First-principles data

When a neutral Li vacancy in LiEu4B3N6 (Im-3m) (Li-rich) is calculated with r²SCAN, the unrelaxed formation energy is 1.61 eV and the change of net moment is -1 μB.